Calculated properties

Dissolved Os in ZrB2 (space group P6/mmm) (rich limits set by the pure elements or spontaneous vacancies, ignoring other compounds) was studied in optB86b-vdW on r²SCAN geometries (remark: the same calculation in r2SCAN missed its lab check; may not be converged with the cell's size; this route is in doubt), where its equilibrium activation energy Q for diffusion via Zr vacancies in the Zr-rich limit, measured from its lowest-energy site equals 10.02 eV and its equilibrium activation energy Q for diffusion via Zr vacancies in the B-rich limit, measured from its lowest-energy site equals 6.63 eV.